Computed values

[DFT (r2SCAN)] BaPdTe, (110) surface slab, thickness ≈ 11 Å, indices referred to the ordered cell: valence band maximum below the vacuum level = 3.43 eV
[DFT (PBEsol)] ZnTa₂N₄ [Fd3̄m]: incompressibility = 222 GPa
[DFT (PBEsol)] Hf2Ti2Mn3Ir [Pmmm]: volume = 14.5 A^3/atom
[BLYP] LaAgZn2 [Pnma], (100) surface, 10.5 Å film (remark: doubtful: it includes the strain energy of another functional's geometry): surface formation energy = 0.84 J/m²